Sc<sub>2</sub>Pt<sub>2</sub>InGa<sub>3</sub> (Cm) | DFT-r2SCAN | volume-specific absorption cross-section σ<sub>abs</sub>/V of a small sphere in H₂O (400–700 nm) 15 μm²/μm³ | volume-specific absorption cross-section σ<sub>abs</sub>/V of a small sphere in H₂O (700–1350 nm) 5.4 μm²/μm³
CaIr<sub>2</sub>AlSi (P4/nmm) | DFT-r2SCAN | volume-specific absorption cross-section σ<sub>abs</sub>/V of a small sphere in H₂O (400–700 nm) 17 μm²/μm³ | volume-specific absorption cross-section σ<sub>abs</sub>/V of a small sphere in H₂O (700–1350 nm) 5.1 μm²/μm³
PdZn15 (P-6m2) | DFT-r2SCAN | volume-specific absorption cross-section σ<sub>abs</sub>/V of a small sphere in H₂O (400–700 nm) 6.5 μm²/μm³ | volume-specific absorption cross-section σ<sub>abs</sub>/V of a small sphere in H₂O (700–1350 nm) 3.5 μm²/μm³
Ti<sub>2</sub>Au<sub>6</sub>Al (P4<sub>2</sub>/mnm) | DFT-r2SCAN | volume-specific absorption cross-section σ<sub>abs</sub>/V of a small sphere in H₂O (400–700 nm) 12 μm²/μm³ | volume-specific absorption cross-section σ<sub>abs</sub>/V of a small sphere in H₂O (700–1350 nm) 6.3 μm²/μm³
Pt<sub>3</sub>Ge (Cmcm) | DFT-r2SCAN | volume-specific absorption cross-section σ<sub>abs</sub>/V of a small sphere in H₂O (400–700 nm) 15 μm²/μm³ | volume-specific absorption cross-section σ<sub>abs</sub>/V of a small sphere in H₂O (700–1350 nm) 4.2 μm²/μm³
Mg2RhSi3 (P63/mmc) | DFT-r2SCAN | volume-specific absorption cross-section σ<sub>abs</sub>/V of a small sphere in H₂O (400–700 nm) 9.1 μm²/μm³ | volume-specific absorption cross-section σ<sub>abs</sub>/V of a small sphere in H₂O (700–1350 nm) 3.5 μm²/μm³
HfZr<sub>5</sub>Si<sub>4</sub> (P4/m) | DFT-r2SCAN | volume-specific absorption cross-section σ<sub>abs</sub>/V of a small sphere in H₂O (400–700 nm) 14 μm²/μm³ | volume-specific absorption cross-section σ<sub>abs</sub>/V of a small sphere in H₂O (700–1350 nm) 6.0 μm²/μm³
Sr<sub>2</sub>IrIn<sub>8</sub> (P4/mmm) | DFT-r2SCAN | volume-specific absorption cross-section σ<sub>abs</sub>/V of a small sphere in H₂O (400–700 nm) 17 μm²/μm³ | volume-specific absorption cross-section σ<sub>abs</sub>/V of a small sphere in H₂O (700–1350 nm) 3.2 μm²/μm³
LaY<sub>4</sub>Rh<sub>5</sub> (P4/mmm) | DFT-r2SCAN | volume-specific absorption cross-section σ<sub>abs</sub>/V of a small sphere in H₂O (400–700 nm) 21 μm²/μm³ | volume-specific absorption cross-section σ<sub>abs</sub>/V of a small sphere in H₂O (700–1350 nm) 6.2 μm²/μm³
InMo<sub>3</sub>Se<sub>3</sub> (P6<sub>3</sub>/m) | r2SCAN+rVV10 | volume-specific absorption cross-section σ<sub>abs</sub>/V of a small sphere in H₂O (400–700 nm) 6.4 μm²/μm³ | volume-specific absorption cross-section σ<sub>abs</sub>/V of a small sphere in H₂O (700–1350 nm) 0.88 μm²/μm³
Pd<sub>3</sub>Al<sub>2</sub> (P6<sub>3</sub>/mmc) | DFT-r2SCAN | volume-specific absorption cross-section σ<sub>abs</sub>/V of a small sphere in H₂O (400–700 nm) 17 μm²/μm³ | volume-specific absorption cross-section σ<sub>abs</sub>/V of a small sphere in H₂O (700–1350 nm) 4.6 μm²/μm³
Ta3InC (Cmcm) | DFT-r2SCAN | volume-specific absorption cross-section σ<sub>abs</sub>/V of a small sphere in H₂O (400–700 nm) 13 μm²/μm³ | volume-specific absorption cross-section σ<sub>abs</sub>/V of a small sphere in H₂O (700–1350 nm) 4.7 μm²/μm³
MoCrCo (Imma) | DFT-r2SCAN | volume-specific absorption cross-section σ<sub>abs</sub>/V of a small sphere in H₂O (400–700 nm) 8.2 μm²/μm³ | volume-specific absorption cross-section σ<sub>abs</sub>/V of a small sphere in H₂O (700–1350 nm) 2.6 μm²/μm³
Y<sub>3</sub>Pt<sub>5</sub>Cu<sub>2</sub> (P4/mbm) | DFT-r2SCAN | volume-specific absorption cross-section σ<sub>abs</sub>/V of a small sphere in H₂O (400–700 nm) 20 μm²/μm³ | volume-specific absorption cross-section σ<sub>abs</sub>/V of a small sphere in H₂O (700–1350 nm) 4.6 μm²/μm³
Au4Zn2In (R-3m) | DFT-r2SCAN | volume-specific absorption cross-section σ<sub>abs</sub>/V of a small sphere in H₂O (400–700 nm) 14 μm²/μm³ | volume-specific absorption cross-section σ<sub>abs</sub>/V of a small sphere in H₂O (700–1350 nm) 1.7 μm²/μm³
HfTiMn<sub>2</sub> (Fm-3m) | DFT-r2SCAN | volume-specific absorption cross-section σ<sub>abs</sub>/V of a small sphere in H₂O (400–700 nm) 17 μm²/μm³ | volume-specific absorption cross-section σ<sub>abs</sub>/V of a small sphere in H₂O (700–1350 nm) 10 μm²/μm³
La<sub>8</sub>CuAu<sub>2</sub> (C2/m) | DFT-r2SCAN | volume-specific absorption cross-section σ<sub>abs</sub>/V of a small sphere in H₂O (400–700 nm) 19 μm²/μm³ | volume-specific absorption cross-section σ<sub>abs</sub>/V of a small sphere in H₂O (700–1350 nm) 3.9 μm²/μm³
TiPt2Au (P4/mmm) | DFT-r2SCAN | volume-specific absorption cross-section σ<sub>abs</sub>/V of a small sphere in H₂O (400–700 nm) 6.9 μm²/μm³ | volume-specific absorption cross-section σ<sub>abs</sub>/V of a small sphere in H₂O (700–1350 nm) 2.7 μm²/μm³
YSe<sub>2</sub>S (Cmcm) | r2SCAN+rVV10 | volume-specific absorption cross-section σ<sub>abs</sub>/V of a small sphere in H₂O (400–700 nm) 31 μm²/μm³ | volume-specific absorption cross-section σ<sub>abs</sub>/V of a small sphere in H₂O (700–1350 nm) 0.74 μm²/μm³
Ni5CuZn4 (P4/mmm) | DFT-r2SCAN | volume-specific absorption cross-section σ<sub>abs</sub>/V of a small sphere in H₂O (400–700 nm) 26 μm²/μm³ | volume-specific absorption cross-section σ<sub>abs</sub>/V of a small sphere in H₂O (700–1350 nm) 4.9 μm²/μm³
Y<sub>3</sub>Ga<sub>9</sub>Al<sub>2</sub> (Immm) | DFT-r2SCAN | volume-specific absorption cross-section σ<sub>abs</sub>/V of a small sphere in H₂O (400–700 nm) 10 μm²/μm³ | volume-specific absorption cross-section σ<sub>abs</sub>/V of a small sphere in H₂O (700–1350 nm) 3.0 μm²/μm³
MgCu2-type GdRu<sub>2</sub> | DFT-r2SCAN | volume-specific absorption cross-section σ<sub>abs</sub>/V of a small sphere in H₂O (400–700 nm) 13 μm²/μm³ | volume-specific absorption cross-section σ<sub>abs</sub>/V of a small sphere in H₂O (700–1350 nm) 2.8 μm²/μm³
Ca<sub>3</sub>Pd<sub>4</sub>As<sub>4</sub> (Pmmm) | DFT-r2SCAN | volume-specific absorption cross-section σ<sub>abs</sub>/V of a small sphere in H₂O (400–700 nm) 19 μm²/μm³ | volume-specific absorption cross-section σ<sub>abs</sub>/V of a small sphere in H₂O (700–1350 nm) 9.5 μm²/μm³
CaGa8 (I4/mmm) | DFT-r2SCAN | volume-specific absorption cross-section σ<sub>abs</sub>/V of a small sphere in H₂O (400–700 nm) 4.3 μm²/μm³ | volume-specific absorption cross-section σ<sub>abs</sub>/V of a small sphere in H₂O (700–1350 nm) 1.5 μm²/μm³